Calculated properties

Within r2SCAN-D4//ωB97X-D3(BJ), the gas-phase ion-pair formation e⁻ + CH3C≡CH → CH3CC⁺ (rearranged) + H⁻ + e⁻ (parent molecule: propyne) (remark: not checked against measurements) is found to have a thermochemical threshold energy at 0 K of 13.63 eV.